| formula | space group | theory | E_exf (unrelaxed layer) [meV Å⁻²] | bulk layer spacing d [angstrom] | d_min (interlayer, atom to atom) [angstrom] |
|---|---|---|---|---|---|
| orthorhombic C8H8Cl2N4Zn | Ccce, no. 68 | r²SCAN+rVV10 | 24.8 | 5.23 | 2.31 |
| C5H5Ag2Cl2NS | P21/c | r²SCAN+rVV10 | 61.9 | 9.52 | 2.22 |